We ran HSE06 on LiLa2NpS6 (P2_1/c) and found that its calculated band gap is 1.8 eV.